Computed values

Crystal & Symmetry & Case & Functional & Remark & Result \\
\hline
cubic Zr & Fm-3m, cubic & substitutional Hf (Hf_Zr), 1 in 27 & DFT (PBEsol) & - & substitution energy 0.07 eV \\
(100) tetragonal GaIn2Zr surface & I4/mmm, tetragonal & 6.1 Å film & DFT (r2SCAN) & - & computed band gap 0.00 eV \\
orthorhombic InLaO3 & Imma, orthorhombic & - & revM06 & - & computed band gap 6.35 eV \\
WO2Cl2 & Cc & sheet, 3 layers & HSE12s & - & electron affinity 5.84 eV \\
rhombohedral Y8CGe3Te4 & R-3m, rhombohedral & neutral Te vacancy (V_Te) (site 1 of 2), 32-atom cell, from the pure elements & r2SCAN+rVV10 & doubtful & defect formation energy 3.22 eV \\
(100) tetragonal SnInZn2Ba surface & P4/nmm, tetragonal & 9.3 Å film & DFT (r2SCAN) & doubtful & density of states within about 0.2 eV of the Fermi level 0.365 states/eV per atom \\
AuAlS2 & R-3m & (10-10) surface, 10.2 Å film & TASK & - & electron affinity 5.78 eV \\
CsLaPbF6 & P3 & neutral Li interstitial, 27-atom cell & AM05 & - & net spin moment of the cell 1 μB; largest spin moment on one atom 0.065 μB \\
orthorhombic Au3Pd3V2 & Fmmm, orthorhombic & - & DFT (PBEsol) & - & computed band gap 0.00 eV \\
Zr2SeS & Pc & - & optB88-vdW & - & reflectance at 589 nm 47.68 %; refractive index at 589 nm 3.157; extinction coefficient at 589 nm 2.618 \\
(110) tetragonal ZrYN2 surface & P4/mmm, tetragonal & 4.7 Å film & hybrid DFT (HSE06) & - & computed band gap 0.00 eV \\
NbMo5PtAg & Pmm2 & neutral Mo vacancy (site 3 of 3), 32-atom cell & DFT (r2SCAN) & - & density of states within about 0.4 eV of the Fermi level 0.919 states/eV per atom \\
PdAu2Sn6 & C2/m & (100) surface, 20.2 Å film & HSE12s & - & computed band gap 0.00 eV \\
tetragonal MgCaP & I4/mmm, tetragonal & Zn substitutional on Mg (Zn_Mg), 1 in 10 & DFT (r2SCAN) & - & lattice constant a 4.111 Å; lattice constant c 14.96 Å; mean distance from the doped site to its 8 nearest neighbours 2.853 Å; change in volume per atom -0.689 % \\
trigonal Al2Co3Hf & P-3m1, trigonal & neutral Hf antisite on the Al site (Hf_Al) (next to 3 Al, 8 Co and 3 Hf), 36-atom cell, from the pure elements & DFT (PBEsol) & - & defect formation energy 0.79 eV \\
MgPb4Se5 & C2/m & (100) surface, 18.3 Å film & HISS+SOC & - & computed smallest direct gap 1.215 eV \\
CaPt5Sb & P-1 & - & DFT (r2SCAN) & - & density of states within about 0.4 eV of the Fermi level 0.596 states/eV per atom \\
orthorhombic Al6NiRu3 & Amm2, orthorhombic & - & hybrid DFT (HSE06) & - & computed band gap 0.00 eV \\
tetragonal MnCuAs & P4/nmm, tetragonal & Co substitutional on Mn (Co_Mn), 1 in 8 & DFT (PBEsol) & - & lattice constant a 3.563 Å; lattice constant c 6.340 Å; mean distance from the doped site to its 5 nearest neighbours 2.475 Å; change in volume per atom -1.113 % \\
(001) monoclinic LaSe2 surface & P2_1/c, monoclinic & 16.8 Å film & PET-OMat-S (machine-learned potential) & - & surface energy 0.63 J/m² \\
rhombohedral SnBi2SrO6 & R3, rhombohedral & - & hybrid DFT (HSE06) & - & computed widest gap near the Fermi level 4.060 eV; computed gap between filled and empty levels 4.060 eV \\
Ti2Ru3Sb2 & R3m & - & DFT (r2SCAN) & - & computed widest gap near the Fermi level 0.549 eV; computed gap between filled and empty levels 0.549 eV \\
monoclinic ReMoTaS6 & Cm, monoclinic & two-dimensional crystal, 1 layer & DFT (LDA) & - & electron affinity 4.59 eV \\
(110) monoclinic V2Ba2O7 surface & C2/m, monoclinic & 6.2 Å film & DFT (r2SCAN) & - & electron affinity 1.99 eV \\